Simulation summary

1. KHg2 (Imma), Sr_K, 1 in 8: r2SCAN substitutional energy -0.5 eV
2. HfTiSi2 (Pmc21), (010) surface plane, 10.3 Å film: PBE E_surf 2.4 J/m^2
3. ScInN2 (P3m1): PET-OMat-S (machine-learned potential) E_form -0.8 eV/atom
4. Al4N3P (P-43m), H_i (q = 0), 64-atom cell, from the pure elements: r2SCAN formation energy E_f 0.1 eV
5. YTaO4 (P21), (100) surface, 10.2 Å film: r2SCAN E_vac − E_VBM 7.0 eV
6. CdHgS2 (P3m1), (11-20) surface, 4.2 Å film: PW91 (remark: doubtful: it includes the strain energy of another functional's geometry) E_surf 0.2 J/m^2
7. HfZrS2Se2 (P3m1), Cl_S (next to 3 Hf), under +1% of biaxial strain in the (0001) plane, 1 in 8: PBE calculated largest gap near E_F 0.387 eV, calculated occupied-unoccupied gap 0.000 eV
8. Ba6Sr6Pb4S3O (Fmm2): PBE (remark: doubtful: the cell and its end members may not have kept one structure) E_mix (ref. Ba3Sr3Pb2O2 and Ba3Sr3Pb2S2, both P-4m2) 7.572 meV atom⁻¹
9. AlP3O9 (Cc): PBE calculated density 2.772 g/cm³, average nearest-neighbour interatomic distance 1.547 Å, unit cell dimension a 13.07 Å, unit-cell parameter b 6.395 Å, cell length c 9.382 Å, β (conventional cell) 126.3 ° [measured: AlP3O9 (cubic, I-43d): density = 2.71 g/cm³]
10. α-germanium telluride (R3m), (11-20) surface plane, 8.3 Å film: PET-OMAD-S (machine-learned potential) E_surf 0.3 J/m^2
11. Pb2Si3Ge5 (C2): PET-OMat-S (machine-learned potential) mean atomic volume 26 A^3/atom
12. β-SrSi2 (I41/amd), (100) surface, 8.8 Å film: rev-vdW-DF2 (remark: doubtful) average DOS within approximately ±0.2 eV of the Fermi level 0.457 states/eV per atom
13. SnSi3 (P3m1): SevenNet-0 (machine-learned potential) E_form 0.1 eV/atom
14. AuCu (Pmmn), (100) surface, 4.2 Å film: PBEsol calculated bandgap 0.0 eV
15. gamma-TiCu (P4/nmm), (101) surface plane, 13.8 Å film: PBE average DOS within approximately ±0.2 eV of the Fermi level 0.822 states/eV per atom
16. HfSTe (P3m1): PBEsol average DOS within approximately ±0.4 eV of the Fermi level 0.232 states/eV per atom
17. In3AlGa2P3As3 (P31m), neutral H interstitial, 36-atom cell: PBE maximum host-atom displacement Δr_max 0.819 Å
18. GaSe, Fe substituting for Ga in a sheet, 1 in 18: PBEsol net spin magnetisation per cell 3 μ_B, largest atomic spin magnetic moment 2.560 μ_B
19. In2SeS (P3m1), free-standing 2D crystal, 4 layers: revPBE+D3(BJ) (remark: doubtful) E_vac − E_VBM 5.4 eV
20. Al2O3 (alumina) (P3121), (0001) surface plane, 5.5 Å film: PBEsol E_vac − E_VBM 6.9 eV
21. AlNbO4 (aluminum niobate) (Cmc21): WC (remark: doubtful: it includes the strain energy of another functional's geometry) E_form -2.7 eV/atom
22. zinc-blende SiGe (F-43m), (110) surface plane, 5.9 Å film, hydrogen-capped: WC calculated direct band gap 1.456 eV
23. wurtzite AlSb (P63mc), (11-20) surface, 6.5 Å film: PBEsol E_vac − E_CBM 4.6 eV [measured: AlSb (zincblende, F-43m): electron affinity = 3.65 eV]
24. As (arsenic), free-standing 2D crystal, under +2% of biaxial strain in its plane: HSE06+D3(BJ) E_vac − E_CBM 3.7 eV
25. Ga4Te2SeS (P3m1), V_Ga (q = 0) (site 4 of 4), 32-atom cell: r²SCAN+rVV10 calculated largest gap near E_F 0.214 eV, calculated occupied-unoccupied gap 0.000 eV
26. GaAl4P5 (I-4m2), (100) surface plane, 5.8 Å film: revPBE+D3(BJ) (remark: doubtful: it includes the strain energy of another functional's geometry) E_surf 1.3 J/m^2
27. anatase hafnium oxide, (001) surface plane, 7.9 Å film: PBE E_surf 1.2 J/m^2
28. GeSi2 (C2/m), V_Ge (q = 0), 36-atom cell: optB86b-vdW (remark: doubtful) net spin magnetisation per cell 0.352 μ_B, largest atomic spin magnetic moment 0.040 μ_B
29. rock-salt niobium carbide (Fm-3m), (001) surface plane, 13.3 Å film: LDA E_surf 1.8 J/m^2 [measured: NbC (Fm-3m): mean surface energy = 2.35 J/m²]
30. Al2AsP (P3m1), V_Al (q = 0) (next to 3 As and 1 P), 32-atom cell, from the pure elements: LDA formation energy E_f 4.1 eV
31. C49 titanium disilicide (Cmcm), (001) surface plane, 8.9 Å film: BLYP (remark: doubtful: it includes the strain energy of another functional's geometry) E_surf 1.0 J/m^2
32. LiYS2 (R-3m), (11-20) surface plane, 5.8 Å film: PBEsol E_surf 1.1 J/m^2